formula	symmetry	case	method	remark	result	experiment
fluorite-type platinum dialuminide	No. 225	neutral Al on the Pt site, Al-rich case, periodic cell with 24 atoms	DFT-PBEsol	doubtful	ΔE_f 0.24 eV	-
SnPtSe4	No. 164	substitutional Fe impurity at the Sn site, 1 out of 4	rev-vdW-DF2	doubtful	DOS within ~0.4 eV of E_F 0.315 states/eV per atom	-
Ni	Fm-3m	-	DFT (LDA)	-	net magnetic moment μ 0.61 μ_B/atom	saturation moment per atom 0.615 μB
ordered PdTe0.5S1.5(001) slab	No. 4	18.6 Å slab	optB88-vdW	doubtful: the cells may differ in a second way, such as a distortion that only some of them made, so their differences needn't come from the stated change	DOS within ~0.2 eV of E_F 0.368 states/eV per atom	-
niobium disulphide (NbS2)	No. 136	(100) surface, 12.0 Å slab	DFT (LDA)	-	DOS within ~0.2 eV of E_F 0.721 states/eV per atom	-
ordered In0.5Al0.25Ga0.25P0.5As0.5	No. 42	-	DFT (LDA)	-	excess enthalpy over a mechanical mixture of Pmm2 InGaPAs and Pmm2 InAlPAs 0.952 meV per atom; polycrystalline shear modulus in the Voigt-Reuss-Hill approximation 38.01 GPa; VRH-averaged elastic modulus E 97.07 GPa; Poisson's ratio from the Hill-averaged bulk and shear moduli 0.277; hardness (Vickers, empirical estimate) 5.740 GPa; polycrystalline longitudinal sound velocity 5.090 km s⁻¹	-
CuTe2Cl	P21/c	sheet, 2 layers	PBE+D3(BJ)	-	hole conductivity effective mass (directional harmonic mean) 1.432 m_0	-
WC-type molybdenum mononitride(11-20) slab	No. 187	12.8 Å slab	DFT (LDA)	-	workfunction 4.64 eV	MoN (phase not stated): work function 5.33 eV (capacitor top electrode material)